compound	symmetry	system	experimental value	functional	remark	result
tetragonal CaO6Sn2Sr	P4/mmm, #123	at 6 GPa	-	PBE	doubtful	hole mass (harmonic mean over directions) 1.004 m_e
W2Se3S	Cm	-	-	LDA	-	hole mass (harmonic mean over directions) 0.796 m_e
Mg3Zn2Cd3Te8	Pm	-	-	rSCAN	-	hole mass (harmonic mean over directions) 0.342 m_e
cubic barium zirconate	Pm-3m, #221	-	-	PBEsol	doubtful	hole mass (harmonic mean over directions) 1.240 m_e
ZnBAlS4	I-4	-	-	LDA	-	hole mass (harmonic mean over directions) 1.028 m_e
monoclinic Cd2HgMgTe4	Pm, #6	-	-	PBE+D3(BJ)	-	hole mass (harmonic mean over directions) 0.203 m_e
trigonal AlInSeTe	P3m1, #156	-	-	GLLB-SC	-	hole mass (harmonic mean over directions) 0.359 m_e
orthorhombic ordered Mg0.5Zn0.5O	Cmmm, #65	-	-	PBE	doubtful	hole mass (harmonic mean over directions) 1.906 m_e
tetragonal HfO8Sn3	I-42m, #121	-	-	PBEsol	-	hole mass (harmonic mean over directions) 2.164 m_e
trigonal silicon carbide (SiC)	P3m1, #156	-	SiC (α, P63mc): hole mass 1 m_e (weighted average)	TASK	-	hole mass (harmonic mean over directions) 0.551 m_e
SrAl2ZrO6	R32	at 4 GPa	-	PBEsol	doubtful	hole mass (harmonic mean over directions) 1.084 m_e
monoclinic Al3B5N8	Pm, #6	at 2 GPa	-	PBE+D3(BJ)	doubtful	hole mass (harmonic mean over directions) 1.131 m_e
orthorhombic ordered Hf0.5Ti0.5O2	Pmmm, #47	-	-	PBE	-	hole mass (harmonic mean over directions) 2.337 m_e
trigonal Al2LaLuO6	P-3m1, #164	-	-	PBEsol	-	hole mass (harmonic mean over directions) 1.963 m_e; shear modulus (Hill average) 66.98 GPa; Young's modulus (Hill average) 177.8 GPa; elastic constant C11 218.3 GPa; elastic constant C12 127.5 GPa
monoclinic ordered Ge0.25Si0.75O2	C2/m, #12	uniaxial [001] strain of +1%	-	LDA	-	hole mass (harmonic mean over directions) 1.238 m_e; energy relative to the unstrained cell 0.646 meV/atom; uniaxial stress, positive in tension 2.887 GPa
tetragonal ordered W0.75Mo0.25O3	I4mm, #107	-	-	PBE	doubtful: the gap is so narrow that the bands may be inverted	hole mass (harmonic mean over directions) 1.626 m_e